DFT results

HSE06 hybrid DFT gives monoclinic TiNb2MoO10 [#4] a calculated Eg^dir of 3.51 eV. HSE06 hybrid DFT predicts that monoclinic La9Gd3OCl34 [#6] has a calculated Eg^dir of 5.40 eV. r2SCAN meta-GGA predicts that orthorhombic Tl2TiO5 [#62] has an atomic volume of 12.9 Å^3/atom. r2SCAN meta-GGA gives hexagonal CrIr3 [#194] an atomic volume of 13.7 Å^3/atom. r2SCAN meta-GGA predicts that monoclinic Pt4CuAl [#12] has a B0 of 232 GPa. a fit to the RPA's screening (on r2SCAN's bands) predicts that 3C-SiC has a range-separation parameter of the model dielectric function of 1.43 Å⁻¹. r2SCAN+U gives 3R-AgCoO2 a ⟨γ⟩_Wulff of 1.40 J/m^2, a relative area of the most exposed facet family in the Wulff construction of 71 %, a flatness of the minimum-surface-energy crystal shape of 1, an elongation of the Wulff polyhedron of 1.45, a sphericity of the equilibrium crystal shape of 0.86 and a nanoparticle formation energy (size 5 nm) of -0.802 eV atom⁻¹. r2SCAN meta-GGA predicts that orthorhombic Ba2PdO3 [#71] has a B0 of 97 GPa. r2SCAN meta-GGA predicts that the (10-18) facet of hexagonal CoV3N4 [#194] has a work function φ of 4.04 eV. HSE06 hybrid DFT predicts that triclinic Nb7Mo4ReO32 [#1] has a calculated Eg (with SOC) of 1.15 eV, a density of 4.71 g/cm³ and an E_hull (compound itself excluded from the hull) of 27 meV/atom. r2SCAN meta-GGA gives tetragonal Cs2MgI2Br2 [#139] a B0 of 14 GPa. r2SCAN+rVV10 predicts that Sr2YBiO6 [P21/c] has a total magnetic moment per atom of 0.00 μB per atom. r2SCAN meta-GGA gives monoclinic ZrTe2O8 [#15] a B0 of 91 GPa. HSE06 hybrid DFT predicts that orthorhombic LiZn2BS4 [#33] has an atomic volume of 17.3 Å^3/atom. r2SCAN+rVV10 predicts that the (105) surface of Pd3Pb3Bi4 [I4/m] has a work function φ of 4.18 eV. GGA-PBEsol gives La2AgSb3O11 [Pn-3] a density of 6.98 g/cm³ and an E_hull (compound itself excluded from the hull) of 52 meV/atom. r2SCAN+rVV10 predicts that ThTaMoO6 [P21/c] has a total magnetic moment per atom of 0.00 μB per atom. r2SCAN meta-GGA predicts that tetragonal Ag6SiO4(SO4) [#141] has a heat of formation of -1.08 eV atom⁻¹. revTPSS gives CuSbTe [P3m1] a calculated energy band gap of 0.00 eV. r2SCAN+U, with faces that a learned potential relaxed and DFT didn't gives hexagonal Ba3Ni2PtO9 [#194] (face: (2 1 6)) an E_form of a 5 nm particle from MLFF-relaxed slabs not re-relaxed in DFT of -1.729 eV atom⁻¹. HSE06 hybrid DFT gives rhombohedral InTa4Se8 [#160] a calculated Eg^dir of 0.87 eV. r2SCAN meta-GGA predicts that KSbO3-type KBiO3 has an atomic volume of 16.9 Å^3/atom. r2SCAN+rVV10 predicts that monoclinic KNaBi2Ti2O8 [#4] has an electron density-of-states effective mass of 2.77 m0, a density of states effective mass of holes mdh of 5.38 m0, a minimum energy separation to the next conduction band for states near the CBM of 0.00 eV, an effective electron mass mn* in the direction of lowest mass of 0.75 m0, an absolute CBM offset between spin channels of 0.00 eV and an energy separation to the next conduction band at the CBM of 0.00 eV. r2SCAN+rVV10 gives tetragonal CsZr2AlSiTe2 [#119] a heat of formation of -0.89 eV atom⁻¹. the study of adsorption in HSE06+D4 (starting from r2SCAN's structures) gives the (0001) facet of rhombohedral KNb3Mo2O14 [#166] (slab: large) an adsorption energy E_ads of OH calculated using HSE06 with the D4 dispersion correction of 2.49 eV. r2SCAN meta-GGA predicts that NiTa3S6 [P6322] has an atomic volume of 17.3 Å^3/atom. the study of a defect in HSE06 (with r2SCAN's lattice and size correction) gives the H interstitial (H_i) in orthorhombic BeGeAs2 [#33] an EC − ED (HSE06) of 0.42 eV, an acceptor transition level of the defect above the valence band maximum (HSE06) of 0.67 eV, a deepest defect level from the nearest band edge (HSE06) of 0.42 eV and a formation energy of interstitial H⁺ at the valence band maximum (HSE06, relative to H2 gas) of 1.55 eV. HSE06 hybrid DFT predicts that trigonal CuAl5O9 [#147] has a calculated energy band gap of 2.83 eV. r2SCAN meta-GGA gives cubic Hf4Pt4InSb3 [#215] a calculated energy band gap of 0.00 eV. HSE06 hybrid DFT gives monoclinic In2SnO5 [#15] a total magnetic moment per atom of 0.00 μB per atom. HSE06 with spin-orbit coupling where it matters, over all directions predicts that monoclinic Sn(SO4)2 [#14] (carriers: electrons) has a CBM effective mass of 0.57 m0. GGA-PBEsol predicts that triclinic Li3MgTaO5 [#2] has a G of 73 GPa and a Young's modulus of 176 GPa.